Computed values

Crystal	Symmetry	Functional	Shortest Mg–Pd distance [Å]	Shortest Sr–Pd distance [Å]
SrMg5Pd2	Immm	r²SCAN	2.60	3.36